Calculated properties

Calculations on an O atom (bonded to 4 In and 1 Ga; to 3 In and 1 Ga without the defect; 2.93 Å from the defect) at interstitial H (charge -1; as H on metal; nearest metals In at 1.8 Å, Ga at 1.8 Å, In at 3.1 Å, Ga at 3.1 Å and In at 3.4 Å) in amorphous mixed oxide of indium, gallium and zinc in the atomic proportions 3:1:1 with HSE06 on r2SCAN geometries (remark: such values missed their lab check; a learned potential made the glass; usually not the lowest form at this charge) yield a C_Q(¹⁷O) of 0.81 MHz. With PBEsol ΔSCF on r2SCAN+rVV10 geometries, we obtain for an Al atom (bonded to 3 C, and to 3 Cu of the surface) of intact adsorbed AlEt3 on adsorbate-free Cu(111) (at a coverage of 1.14/nm²) (remark: not checked against measurements) a core-level Al 2p3/2 binding-energy shift (relative to Al bonded to 3 C in gaseous AlEt3, after adding the adsorbate-free surface's work function) of -1.71 eV. Calculations on a v(N)-P(Si) pair in beta-Si3N4 (P63/m) (energetically preferred configuration in each charge state) with DD-r2SCAN (remark: its two charges lie on unlike sites or axes; not checked against measurements) yield a charge-state transition level (0/3−) referenced to the VBM of 4.78 eV, a shift per unit pressure of the (0/-3) defect level measured from the valence band edge, E_T − E_V of 26 meV/GPa and a rate of change with pressure of E_C − E_T for the (0/-3) level of -12 meV/GPa. Calculations on a Zn atom (bonded to 4 O; 3.75 Å from the defect) at an O vacancy (charge +2; the missing O was bonded to 1 Ga and 3 Zn; nearest metals Zn at 2.1 Å, Ga at 2.3 Å, Zn at 2.5 Å, Zn at 2.6 Å and Zn at 3.1 Å) in amorphous mixed oxide of indium, gallium and zinc in the atomic proportions 1:3:6 with HSE06 on r2SCAN geometries (remark: such values missed their lab check; a learned potential made the glass; includes a lasting rearrangement of the glass) yield an electric quadrupole interaction constant C_Q(⁶⁷Zn) of 33.2 MHz. Calculations on a bilayer of GaSe-type Ga2SSe (Se-Ga-Ga-S from the bottom) on H-MoTe2 in AbA BaaB stacking (sites lettered from the bottom, anions in capitals, strained to a common lattice) with DFT (LDA) (remark: not checked against measurements) yield an interlayer gap Δz between the interfacial atomic planes of 3.223 Å, a Δφ (electrostatic potential in vacuum, above minus below) of -174.3 mV, an interlayer shear mode (SM) frequency for rigid layers of 17.0 cm⁻¹ and an interlayer breathing mode frequency in the rigid-layer approximation of 27.8 cm⁻¹. Calculations on an O atom (bonded to 3 Ga; 2.90 Å from the defect) at an O vacancy holding one H (charge +1; as H on metal; the missing O was bonded to 3 Ga; nearest metals Ga at 1.7 Å, Ga at 1.9 Å, Ga at 2.1 Å, Ga at 3.3 Å and Ga at 3.4 Å) in Ga2O3 in the amorphous state with DFT-r2SCAN (remark: such values missed their lab check; a learned potential made the glass) yield a C_Q(¹⁷O) of 5.90 MHz and a η (EFG) of 0.58. Calculations on the gas-phase dissociation Al(iBu)Cl2 → Al(iBu)Cl + Cl with PBE0-D3(BJ)//ωB97X-D3(BJ) (remark: not checked against measurements) yield a dissociation energy at 0 K of 4.95 eV. With ωB97M-V//ωB97X-D3(BJ), we obtain for cleavage of the Se(NH2)–H bond in gas-phase SeH(NH2) (remark: not checked against measurements) a dissociation energy at 0 K of 2.77 eV.